With DFT (PBE), we obtain for a neutral Na interstitial in Na2MnCoAs2 [P-4m2] (24-atom cell) (remark: doubtful) a density of states within about 0.4 eV of the Fermi level of 0.570 states/eV per atom, a spin polarisation near the Fermi level of 26.38 %, a net spin moment of the cell of 8.522 μB and a largest spin moment on one atom of 2.998 μB.

Calculations on a neutral Te vacancy in Sn2SSe2Te [P3m1] (24 atoms per supercell) with PBE+D3(BJ) yield a density of states within about 0.4 eV of the Fermi level of 0.307 states/eV per atom.

Calculations on CoIr3 [Pm-3m] with r2SCAN+rVV10 yield a density of states within about 0.4 eV of the Fermi level of 1.316 states/eV per atom.

With rSCAN, we obtain for a Pb-on-Sb substitution in ullmannite nickel antimony sulfide (with 12.5% lead) a density of states within about 0.4 eV of the Fermi level of 0.454 states/eV per atom.